r²SCAN run on InGaZnO4 (amorphous, low density, 5.24 g/cm³), O atom (bonded to 2 In and 1 Zn; 3.21 Å from the defect) at interstitial H (charge +1; as a hydroxyl; nearest metals Zn at 2.7 Å, Zn at 2.7 Å, Zn at 2.7 Å, Zn at 3.5 Å and In at 3.8 Å) (remark: not checked against measurements; a learned potential made the glass; without the cell's charged background, about 0.2 eV higher per unit of positive charge; with the core hole its sign may differ) finished: initial-state O 1s core-level binding energy shift relative to the O average in the defect-free film = -0.04 eV, O 1s BE shift (initial state only, same atom, defective minus pristine) = 0.18 eV
r²SCAN run on amorphous In-Ga-Zn oxide (In:Ga:Zn = 2:1:2), O atom (bonded to 2 In and 2 Zn; 3.37 Å from the defect) at interstitial H (charge -1; as H on metal; nearest metals Zn at 1.6 Å, Ga at 1.8 Å, In at 3.0 Å, Zn at 3.5 Å and In at 3.5 Å) (remark: not checked against measurements; a learned potential made the glass; usually not the lowest form at this charge; includes a lasting rearrangement of the glass; without the cell's charged background, about 0.2 eV higher per unit of positive charge; with the core hole its sign may differ) finished: initial-state O 1s core-level binding energy shift relative to the O average in the defect-free film = 0.12 eV, O 1s BE shift (initial state only, same atom, defective minus pristine) = 0.03 eV
r²SCAN run on amorphous In-Ga-Zn oxide (In:Ga:Zn = 2:2:1), O atom (bonded to 4 In; to 4 In and 1 Ga without the defect; 2.98 Å from the defect) at interstitial H (charge -1; as a hydroxyl; nearest metals Zn at 2.6 Å, In at 2.7 Å, In at 2.8 Å, In at 3.0 Å and Ga at 3.2 Å) (remark: not checked against measurements; a learned potential made the glass; metals trap two of the electrons, and in HSE06 such forms are almost never as stable as charge +1; includes a lasting rearrangement of the glass; without the cell's charged background, about 0.2 eV higher per unit of positive charge; with the core hole its sign may differ) finished: initial-state O 1s core-level binding energy shift relative to the O average in the defect-free film = -0.54 eV, O 1s BE shift (initial state only, same atom, defective minus pristine) = -0.74 eV
r²SCAN run on amorphous In-Ga-Zn oxide (In:Ga:Zn = 10:1:1), O atom (bonded to 2 In and 1 Ga; 3.33 Å from the defect) at an O vacancy holding one H (charge -1; as H on metal; the missing O was bonded to 3 In; nearest metals In at 2.1 Å, In at 2.1 Å, In at 3.1 Å, In at 3.6 Å and Ga at 3.7 Å) (remark: not checked against measurements; a learned potential made the glass; it may ionize in a larger cell; metals trap two of the electrons, and in HSE06 such forms are almost never as stable as charge +1; includes a lasting rearrangement of the glass; without the cell's charged background, about 0.2 eV higher per unit of positive charge; with the core hole its sign may differ) finished: initial-state O 1s core-level binding energy shift relative to the O average in the defect-free film = -0.07 eV, O 1s BE shift (initial state only, same atom, defective minus pristine) = -0.22 eV
r²SCAN run on amorphous phase of In-Ga-Zn-O with 3:1:1 cation stoichiometry, O atom (bonded to 2 In and 2 Ga; 3.80 Å from the defect) at an O vacancy holding two H (charge +2; as one H on metal and a hydroxyl; the missing O was bonded to 1 In and 3 Zn; nearest metals In at 2.0 Å, Zn at 2.1 Å, Zn at 2.3 Å, Zn at 2.8 Å and Zn at 3.1 Å) (remark: not checked against measurements; a learned potential made the glass; without the cell's charged background, about 0.2 eV higher per unit of positive charge; with the core hole its sign may differ) finished: initial-state O 1s core-level binding energy shift relative to the O average in the defect-free film = 0.52 eV, O 1s BE shift (initial state only, same atom, defective minus pristine) = -0.12 eV
r²SCAN run on amorphous In-Ga-Zn oxide (In:Ga:Zn = 1:1:2), O atom (bonded to 1 In, 1 Ga and 2 Zn; 3.81 Å from the defect) at an O vacancy holding one H (charge +1; as H on metal; the missing O was bonded to 1 In and 3 Zn; nearest metals Zn at 1.8 Å, In at 2.1 Å, Zn at 2.3 Å, Zn at 2.5 Å and Zn at 3.6 Å) (remark: not checked against measurements; a learned potential made the glass; without the cell's charged background, about 0.2 eV higher per unit of positive charge; with the core hole its sign may differ) finished: initial-state O 1s core-level binding energy shift relative to the O average in the defect-free film = 0.41 eV, O 1s BE shift (initial state only, same atom, defective minus pristine) = 0.23 eV
r²SCAN run on amorphous phase of In-Ga-Zn-O with 2:1:1 cation stoichiometry, O atom (bonded to 3 In and 1 Ga; 3.07 Å from the defect) at an O vacancy (charge 0; the missing O was bonded to 2 Ga and 1 Zn; nearest metals Zn at 1.5 Å, Ga at 1.6 Å, Ga at 2.3 Å, Ga at 2.5 Å and Ga at 3.4 Å) (remark: not checked against measurements; a learned potential made the glass; with the core hole its sign may differ) finished: initial-state O 1s core-level binding energy shift relative to the O average in the defect-free film = 0.26 eV, O 1s BE shift (initial state only, same atom, defective minus pristine) = -0.17 eV